Within r²SCAN, an O atom (of a hydroxyl; neighbours Ga at 1.99 Å (which has 5 O), Zn at 2.07 Å (5 O), Zn at 2.16 Å (3 O); H at 0.973 Å; 0.97 Å from the defect) at interstitial H (charge -1; as a hydroxyl; nearest metals Zn at 2.5 Å, Ga at 2.5 Å, Zn at 2.6 Å, Ga at 2.8 Å and Ga at 3.0 Å) in amorphous Ga-Zn oxide (Ga:Zn = 5:1) (remark: such values missed their lab check; a learned potential made the glass; metals trap two of the electrons) is found to have a ¹⁷O C_Q of -6.26 MHz and a η_Q of 0.22.
An O atom (bonded to 2 Ga and 1 Zn; 2.81 Å from the defect) at interstitial H (charge -1; as H on metal; nearest metals Ga at 1.5 Å, Ga at 2.5 Å, Ga at 2.8 Å, Ga at 3.0 Å and Ga at 3.1 Å) in gallium zinc oxide (amorphous, 2 Ga per 1 Zn) was studied in LAK on r2SCAN geometries (remark: such values missed their lab check; a learned potential made the glass; usually not the lowest form at this charge), where its ¹⁷O C_Q equals 4.42 MHz.
An O atom (bonded to 3 In and 1 Ga; 2.87 Å from the defect) at an O vacancy (charge +2; the missing O was bonded to 1 In and 2 Ga; nearest metals Ga at 2.4 Å, In at 2.5 Å, Ga at 3.4 Å, In at 3.4 Å and Ga at 3.4 Å) in amorphous multicomponent oxide with In, Ga and Zn cations in a mole ratio of 2:3:1 was studied in HSE06 on r2SCAN geometries (remark: such values missed their lab check; a learned potential made the glass; includes a lasting rearrangement of the glass), where its ¹⁷O C_Q equals 3.75 MHz.
Within HSE06 on r2SCAN geometries, an O atom (neighbours Ga at 1.82 Å (which has 4 O), Ga at 1.83 Å (4 O), Ga at 2.08 Å (3 O); 3.13 Å from the defect) at an O vacancy holding one H (charge -1; as H on metal; the missing O was bonded to 4 Ga; nearest metals Ga at 1.4 Å, Ga at 1.8 Å, Ga at 2.3 Å, Ga at 2.5 Å and Ga at 3.3 Å) in amorphous In-Ga oxide (In:Ga = 1:5) (remark: such values missed their lab check; a learned potential made the glass; it may ionize in a larger cell; metals trap two of the electrons, and in HSE06 such forms are almost never as stable as charge +1; the sign means little, as η is near 1) is found to have a ¹⁷O C_Q of 5.46 MHz and a η_Q of 0.88.
Within LAK on r2SCAN geometries, an O atom (bonded to 2 Ga and 1 Zn; 2.80 Å from the defect) at an O vacancy holding two H (charge +2; as one H on metal and a hydroxyl; the missing O was bonded to 2 In, 1 Ga and 1 Zn; nearest metals Zn at 2.0 Å, In at 2.2 Å, In at 2.3 Å, Ga at 2.5 Å and In at 3.4 Å) in amorphous multicomponent oxide with In, Ga and Zn cations in a mole ratio of 1:2:1 (remark: such values missed their lab check; a learned potential made the glass) is found to have a ¹⁷O C_Q of 6.10 MHz.
An O atom (bonded to 3 In; 2.96 Å from the defect) at interstitial H (charge -1; as H on metal; nearest metals In at 1.8 Å, In at 2.0 Å, Ga at 3.2 Å, Zn at 3.3 Å and Ga at 3.5 Å) in amorphous multicomponent oxide with In, Ga and Zn cations in a mole ratio of 3:1:1 was studied in r²SCAN (remark: such values missed their lab check; a learned potential made the glass; usually not the lowest form at this charge), where its ¹⁷O C_Q equals 5.95 MHz and its η_Q equals 0.68.
An O atom (bonded to 1 Ga and 3 Zn; 3.98 Å from the defect) at interstitial H (charge -1; as a hydroxyl; nearest metals Zn at 2.5 Å, Zn at 2.6 Å, Zn at 3.0 Å, Ga at 3.0 Å and Zn at 3.2 Å) in gallium zinc oxide (amorphous, 1 Ga per 1 Zn) was studied in HSE06 on r2SCAN geometries (remark: such values missed their lab check; a learned potential made the glass; metals trap two of the electrons), where its ¹⁷O C_Q equals 2.47 MHz.
An O atom (bonded to 1 In, 1 Ga and 1 Zn at 1.84 to 2.15 Å) in amorphous multicomponent oxide with In, Ga and Zn cations in a mole ratio of 3:2:1 (defect-free, quenched sample 7) was studied in r2SCAN with semicore states (remark: such values missed their lab check; a learned potential made the glass), where its ¹⁷O C_Q equals 4.02 MHz.